First-principles data

With HSE06 on r2SCAN geometries, we obtain for a Ga atom (neighbours O at 1.82, 1.83 and 1.88 Å; H at 1.63 Å; nearest metal Ga at 3.03 Å; 1.63 Å from the defect) at an O vacancy holding one H (charge -1; as H on metal; the missing O was bonded to 1 Ga and 2 Zn; nearest metals Ga at 1.7 Å, Zn at 2.0 Å, Zn at 2.3 Å, Zn at 2.8 Å and Ga at 3.6 Å) in amorphous ternary oxide containing gallium and zinc in a mole ratio of 1 to 1 (remark: such values missed their lab check; a learned potential made the glass; it may ionize in a larger cell; metals trap two of the electrons; the sign means little, as η is near 1) a ⁷¹Ga C_Q of -9.2 MHz and an electric-field-gradient (EFG) asymmetry η of 0.98. Calculations on a Ga atom (bonded to 4 O; 3.03 Å from the defect) at an O vacancy holding two H (charge 0; as two H on metals; the missing O was bonded to 1 In, 1 Ga and 1 Zn; nearest metals Ga at 1.8 Å, Zn at 1.9 Å, In at 2.2 Å, Ga at 3.2 Å and Ga at 3.5 Å) in amorphous In-Ga-Zn oxide (In:Ga:Zn = 3:2:1) with LAK on r2SCAN geometries (remark: such values missed their lab check; a learned potential made the glass) yield a ⁷¹Ga C_Q of 21.1 MHz. With HSE06 on r2SCAN geometries, we obtain for a Ga atom (bonded to 5 O; 2.84 Å from the defect) at interstitial H (charge -1; as H on metal; nearest metals Ga at 1.6 Å, Ga at 2.3 Å, Ga at 2.4 Å, Ga at 2.8 Å and Ga at 3.0 Å) in amorphous ternary oxide containing indium and gallium in a mole ratio of 1 to 5 (remark: such values missed their lab check; a learned potential made the glass; usually not the lowest form at this charge) a ⁷¹Ga C_Q of 15.2 MHz. With HSE06 on r2SCAN geometries, we obtain for a Ga atom (neighbours O at 1.80, 1.89 and 1.90 Å; H at 1.60 Å; nearest metal Zn at 3.05 Å; 1.6 Å from the defect) at an O vacancy holding one H (charge -1; as H on metal; the missing O was bonded to 3 In and 1 Ga; nearest metals In at 2.0 Å, Ga at 2.1 Å, In at 2.2 Å, In at 2.2 Å and Zn at 3.3 Å) in non-crystalline In–Ga–Zn oxide with [In]:[Ga]:[Zn] = 3:1:2 (remark: such values missed their lab check; a learned potential made the glass; it may ionize in a larger cell; metals trap two of the electrons, and in HSE06 such forms are almost never as stable as charge +1) a ⁷¹Ga C_Q of 27.2 MHz and an electric-field-gradient (EFG) asymmetry η of 0.72. Calculations on a Ga atom (bonded to 4 O at 1.85 to 1.93 Å) in non-crystalline In–Ga–Zn oxide with [In]:[Ga]:[Zn] = 4:1:1 (melt-quench model no. 6, without defects) with LAK on r2SCAN geometries (remark: such values missed their lab check; a learned potential made the glass; the sign means little, as η is near 1) yield a ⁷¹Ga C_Q of -16.2 MHz. With r²SCAN, we obtain for a Ga atom (bonded to 4 O; 2.80 Å from the defect) at an O vacancy (charge 0; the missing O was bonded to 1 In, 2 Ga and 1 Zn; nearest metals Ga at 1.5 Å, Zn at 1.8 Å, In at 2.3 Å, Ga at 2.8 Å and Zn at 3.1 Å) in amorphous In-Ga-Zn oxide (In:Ga:Zn = 1:4:1) (remark: such values missed their lab check; a learned potential made the glass; the sign means little, as η is near 1) a ⁷¹Ga C_Q of 13.9 MHz and an electric-field-gradient (EFG) asymmetry η of 0.96. With LAK on r2SCAN geometries, we obtain for a Ga atom (bonded to 5 O at 1.90 to 2.00 Å) in amorphous In-Ga-Zn oxide (In:Ga:Zn = 2:3:1) (defect-free, quenched sample 4) (remark: such values missed their lab check; a learned potential made the glass) a ⁷¹Ga C_Q of -15.9 MHz. Calculations on a Ga atom (bonded to 5 O; 3.46 Å from the defect) at an O vacancy holding one H (charge +1; as H on metal; the missing O was bonded to 2 In and 2 Ga; nearest metals Ga at 1.8 Å, In at 2.2 Å, Ga at 2.3 Å, In at 2.4 Å and Ga at 3.4 Å) in amorphous ternary oxide containing indium and gallium in a mole ratio of 2 to 1 with HSE06 on r2SCAN geometries (remark: such values missed their lab check; a learned potential made the glass; the structure isn't a minimum in HSE06) yield a ⁷¹Ga C_Q of -16.2 MHz. Calculations on a Ga atom (bonded to 4 O; 3.91 Å from the defect) at an O vacancy with one H 2.1 Å away (charge -1; as H on metal; the missing O was bonded to 1 Ga and 3 Zn; the metals nearest to the vacant site are Ga at 1.5 Å, Zn at 1.7 Å, Zn at 1.8 Å, Zn at 2.0 Å and Zn at 3.3 Å) in non-crystalline In–Ga–Zn oxide with [In]:[Ga]:[Zn] = 1:1:2 with r²SCAN (remark: such values missed their lab check; a learned potential made the glass; it may ionize in a larger cell; metals trap two of the electrons, and in HSE06 such forms are almost never as stable as charge +1) yield a ⁷¹Ga C_Q of 14.6 MHz and an electric-field-gradient (EFG) asymmetry η of 0.73. With r²SCAN, we obtain for a Ga atom (bonded to 4 O; to 5 O without the defect; 2.37 Å from the defect) at an O vacancy holding two H (charge 0; as two H on metals; the missing O was bonded to 3 Ga; nearest metals Ga at 1.9 Å, Ga at 2.3 Å, Ga at 2.4 Å, Ga at 2.9 Å and Ga at 3.0 Å) in amorphous In-Ga oxide (In:Ga = 1:2) (remark: such values missed their lab check; a learned potential made the glass) a ⁷¹Ga C_Q of 30.1 MHz and an electric-field-gradient (EFG) asymmetry η of 0.39. Calculations on a Ga atom (with a share of the trapped electrons; neighbours O at 1.88, 1.91 and 1.96 Å; nearest metal Zn at 2.36 Å; 3.47 Å from the defect) at interstitial H (charge -1; as a hydroxyl; nearest metals Zn at 2.2 Å, Ga at 2.6 Å, Ga at 2.7 Å, Ga at 2.8 Å and Ga at 2.9 Å) in amorphous ternary oxide containing gallium and zinc in a mole ratio of 5 to 1 with LAK on r2SCAN geometries (remark: such values missed their lab check; a learned potential made the glass; metals trap two of the electrons; includes a lasting rearrangement of the glass) yield a ⁷¹Ga C_Q of -30.9 MHz and an electric-field-gradient (EFG) asymmetry η of 0.26. With HSE06 on r2SCAN geometries, we obtain for a Ga atom (bonded to 5 O; 2.40 Å from the defect) at interstitial H (charge +1; as a hydroxyl; nearest metals Ga at 2.4 Å, Zn at 2.5 Å, Ga at 2.6 Å, Ga at 3.0 Å and Ga at 3.1 Å) in amorphous Ga-Zn oxide (Ga:Zn = 2:1) (remark: such values missed their lab check; a learned potential made the glass) a ⁷¹Ga C_Q of -19.4 MHz.